Q: What does HSE06 give for the (110) surface of CaScHf2N4 (Imma) (9.1 Å film)?
A: The calculated band gap Eg is 0.00 eV.